First-principles data

When the gas-phase electron-impact dissociative ionization e + N2H → N2⁺ + H + 2e (parent molecule: diazenyl radical) is calculated with r²SCAN-D4//ωB97X-D3(BJ) (remark: not checked against measurements; the neutral has a lower form), the thermochemical threshold at 0 K is 15.52 eV.
When the gas-phase dissociative ionization e⁻ + TeH(tBu) → Te(tBu) + H⁺ + 2 e⁻ is calculated with CCSD(T)//ωB97X-D3(BJ) (remark: not checked against measurements), the thermochemical threshold at 0 K is 16.33 eV.
We ran B2GP-PLYP-D3(BJ)//ωB97X-D3(BJ) on the gas-phase ion-pair formation e⁻ + Te(iPr)F → Te(iPr)⁺ + F⁻ + e⁻ (remark: not checked against measurements) and found that its thermochemical threshold at 0 K is 8.21 eV.
We ran CCSD(T)//ωB97X-D3(BJ) on the gas-phase dissociative electron attachment e⁻ + Sr(O2CH)2 → Sr(O2CH) + O2CH⁻ (remark: not checked against measurements) and found that its thermochemical threshold at 0 K is 2.17 eV.
We ran ωB97M-V//ωB97X-D3(BJ) on the gas-phase dissociative electron attachment e⁻ + Cu(dmap)2 → Cu(dmap)⁻ + dmap (dmap: 1-dimethylamino-2-propoxo) (remark: not checked against measurements) and found that its thermochemical threshold at 0 K is 3.32 eV.
We ran PBE0-D3(BJ)//ωB97X-D3(BJ) on the gas-phase electron-impact dissociative ionization e + VCl3I → VCl2I⁺ + Cl + 2e (remark: not checked against measurements) and found that its thermochemical threshold at 0 K is 12.04 eV.
When the dissociation of an isolated RhCl2(NH2) molecule into RhCl(NH2) and Cl⁻ upon capture of a free electron is calculated with CCSD(T)//ωB97X-D3(BJ) (remark: not checked against measurements; some of this molecule's thresholds have a large triples correction; a ground state's spin is unsure), the thermochemical threshold at 0 K is -0.59 eV.
We ran CCSD(T)//ωB97X-D3(BJ) on gas-phase InCl3⁺ production via e⁻ + InCl3(OH2) → InCl3⁺ + H2O + 2e⁻ (remark: not checked against measurements) and found that its thermochemical threshold at 0 K is 11.91 eV.
We ran CCSD(T)//ωB97X-D3(BJ) on the reaction MgF(NH2)(g) + e⁻ → MgF⁺(g) + NH2⁻(g) + e⁻ (remark: not checked against measurements) and found that its thermochemical threshold at 0 K is 10.64 eV.
When the gas-phase dissociative electron attachment e⁻ + MoCl4(OEt) → MoCl4⁻ + OEt is calculated with PBE0-D3(BJ)//ωB97X-D3(BJ) (remark: not checked against measurements; a structure keeps a stray imaginary mode), the thermochemical threshold at 0 K is -0.53 eV.
When dissociative electron ionisation of an isolated SiCl2(NH3) molecule giving neutral SiCl(NH3), Cl⁺ and 2 outgoing electrons is calculated with CCSD(T)//ωB97X-D3(BJ) (remark: not checked against measurements), the thermochemical threshold at 0 K is 17.33 eV.
When the gas-phase ion-pair formation e⁻ + SnMe3(NHtBu) → SnMe2(NHtBu)⁺ + CH3⁻ + e⁻ is calculated with r²SCAN-D4//ωB97X-D3(BJ) (remark: not checked against measurements), the thermochemical threshold at 0 K is 8.68 eV.
We ran CCSD(T)//ωB97X-D3(BJ) on the gas-phase dissociative electron attachment e⁻ + AlH2(NHMe) → AlH2⁻ + NHMe (remark: not checked against measurements) and found that its thermochemical threshold at 0 K is 3.26 eV.
When the gas-phase ion-pair formation e⁻ + HfCp2Br → HfCp2⁺ + Br⁻ + e⁻ is calculated with ωB97M-V//ωB97X-D3(BJ) (remark: not checked against measurements), the thermochemical threshold at 0 K is 6.80 eV.
We ran ωB97M-V//ωB97X-D3(BJ) on the gas-phase dissociative electron attachment e⁻ + Ni(CO)2(py) → Ni(CO)(py)⁻ + CO (py: pyridine) (remark: not checked against measurements; the double hybrid and the other functionals disagree) and found that its thermochemical threshold at 0 K is 0.49 eV.
We ran PBE0-D3(BJ)//ωB97X-D3(BJ) on the gas-phase dissociative ionization e⁻ + SiH2Et → SiH2 + C2H5⁺ + 2 e⁻ (remark: not checked against measurements) and found that its thermochemical threshold at 0 K is 10.89 eV.
When F atom elimination from SiF3(NH2) upon gas-phase electron capture to leave the SiF2(NH2)⁻ anion is calculated with PBE0-D3(BJ)//ωB97X-D3(BJ) (remark: not checked against measurements), the thermochemical threshold at 0 K is 5.18 eV.
We ran B2GP-PLYP-D3(BJ)//ωB97X-D3(BJ) on the gas-phase ion-pair formation e⁻ + GeH3(iBu) → GeH3⁻ + iBu⁺ (rearranged) + e⁻ (remark: not checked against measurements) and found that its thermochemical threshold at 0 K is 8.14 eV.
When the gas-phase dissociative ionization e⁻ + SnMe2Br → SnMeBr + CH3⁺ + 2 e⁻ is calculated with CCSD(T)//ωB97X-D3(BJ) (remark: not checked against measurements), the thermochemical threshold at 0 K is 11.14 eV.
We ran PBE0-D3(BJ)//ωB97X-D3(BJ) on the process e⁻ + GeCl3(O2CH) → GeCl3⁻ + O2CH (DEA, gas phase) (remark: not checked against measurements) and found that its thermochemical threshold at 0 K is -0.17 eV.
We ran ωB97M-V//ωB97X-D3(BJ) on Br atom elimination from MoOBr4 upon gas-phase electron capture to leave the MoOBr3⁻ anion (remark: not checked against measurements; unsure, as CCSD(T) disagrees) and found that its thermochemical threshold at 0 K is -2.34 eV.
We ran r²SCAN-D4//ωB97X-D3(BJ) on the gas-phase dissociative electron attachment e⁻ + SnCl2(py) → SnCl(py)⁻ + Cl (py: pyridine) (remark: not checked against measurements; a ground state's spin is unsure) and found that its thermochemical threshold at 0 K is 3.06 eV.
We ran r²SCAN-D4//ωB97X-D3(BJ) on the gas-phase dissociative ionization e⁻ + Ir(EtCp)(cod) → Ir(cod) + EtCp⁺ + 2 e⁻ (cod: 1,5-cyclooctadiene) (remark: not checked against measurements; a ground state's spin is unsure) and found that its thermochemical threshold at 0 K is 12.55 eV.
We ran r²SCAN-D4//ωB97X-D3(BJ) on Cl atom elimination from GeCl3Br upon gas-phase electron capture to leave the GeCl2Br⁻ anion (remark: not checked against measurements) and found that its thermochemical threshold at 0 K is -0.08 eV.
When the gas-phase dissociative electron attachment e⁻ + TaCl(OEt) → TaCl⁻ + OEt is calculated with ωB97M-V//ωB97X-D3(BJ) (remark: not checked against measurements; a ground state's spin is unsure; spin-contaminated; a structure keeps a stray imaginary mode), the thermochemical threshold at 0 K is 4.23 eV.
We ran B2GP-PLYP-D3(BJ)//ωB97X-D3(BJ) on the gas-phase dissociative ionization e⁻ + CF3CH=CHF → CF3CHCF⁺ (rearranged) + H + 2 e⁻ (parent molecule: (E)-1,3,3,3-tetrafluoropropene) (remark: this method's mean absolute error is over its lab check's limit) and found that its thermochemical threshold at 0 K is 11.71 eV.
When the gas-phase dissociative ionization e⁻ + TaH3 → TaH2 + H⁺ + 2 e⁻ is calculated with PBE0-D3(BJ)//ωB97X-D3(BJ) (remark: not checked against measurements; a ground state's spin is unsure), the thermochemical threshold at 0 K is 16.70 eV.
When the gas-phase dissociative electron attachment e⁻ + Hdmamp → (CH3)2NCHC(CH3)2OH⁻ + H (parent molecule: 1-dimethylamino-2-methyl-2-propanol) is calculated with PBE0-D3(BJ)//ωB97X-D3(BJ) (remark: not checked against measurements), the thermochemical threshold at 0 K is 3.70 eV.
We ran PBE0-D3(BJ)//ωB97X-D3(BJ) on the gas-phase ion-pair formation e⁻ + SiMe3(tBu) → SiMe3⁻ + tBu⁺ + e⁻ (remark: not checked against measurements) and found that its thermochemical threshold at 0 K is 9.30 eV.
When the process e⁻ + RuCl3(NH2) → RuCl3⁻ + NH2 (DEA, gas phase) is calculated with B2GP-PLYP-D3(BJ)//ωB97X-D3(BJ) (remark: not checked against measurements), the thermochemical threshold at 0 K is -0.98 eV.
When Cl atom elimination from BaCl2 upon gas-phase electron capture to leave the BaCl⁻ anion is calculated with ωB97M-V//ωB97X-D3(BJ) (remark: not checked against measurements), the thermochemical threshold at 0 K is 4.07 eV.
When the dissociative (e,2e) reaction of gas-phase AgBr leading to Br⁺ and atomic Ag is calculated with PBE0-D3(BJ)//ωB97X-D3(BJ) (remark: not checked against measurements; includes a large, rough spin-orbit shift), the thermochemical threshold at 0 K is 14.50 eV.